Pd7Te in Fm-3m, neutral Te vacancy, 32-atom cell; DFT-PBEsol; density of states within about 0.4 eV of the Fermi level 1.282 states/eV per atom
Cl1 K2 N2 in C2/m; v2-sregTM; density of states within about 0.2 eV of the Fermi level 0.522 states/eV per atom